First-principles data

A (010)-oriented surface of Y₅S₆ [C2/m, #12] (d_slab = 17.3 Å) was studied in PBEsol, where its work function equals 2.97 eV. A (100)-oriented surface of FePt₄ [I4/m, #87] (d_slab = 6.1 Å) was studied in r²SCAN, where its near-Fermi-level density of states (DOS, window half-width ≈ 0.2 eV) equals 0.906 states/eV per atom, its degree of spin polarisation around EF equals -4.10 % and its highest spin moment of any atom equals 3.606 Bohr magnetons.